First-principles data

HSE06 on r2SCAN geometries predicts that a Ga atom (with a share of the trapped electrons; neighbours O at 1.86, 1.87 and 1.94 Å; nearest metal In at 2.76 Å; 1.69 Å from the defect) at an O vacancy (charge 0; the missing O was bonded to 2 In and 2 Ga; nearest metals Ga at 1.7 Å, In at 1.8 Å, In at 2.4 Å, Ga at 2.5 Å and In at 3.3 Å) in low-density amorphous InGaZnO₄ (5.53 g/cm³) (remark: such values missed their lab check; a learned potential made the glass) has a ⁷¹Ga C_Q of -15.8 MHz and an asymmetry parameter η of the electric field gradient tensor of 0.63.